Computed values

When Cd2GeS4 [I-42m] is calculated with r²SCAN+rVV10, the net moment is 0.00 μB per atom.